Computed values

SnSi$_{11}$ in P3m1, ε$_{biax}$ = -1.5% in the (0001) plane / GFN1-xTB (tight binding) / volume 22.2 Å³ per atom
thallous carbonate (Tl$_2$CO$_3$) in C2/m / HSE06@PBE / calculated E$_g$^dir 3.737 eV
ordered BiSbTe$_{1.5}$Se$_{1.5}$, two-dimensional (2D) nanosheet / GGA-PBE / electron affinity χ 4.86 eV
GaAlP2 in Pmn21, +3% biaxial strain in the (001) plane, other dimensions held / GFN1-xTB (tight binding) / E$_{strain}$ 17.89 meV per atom / average in-plane normal stress (+ tensile, − compressive) 4.076 GPa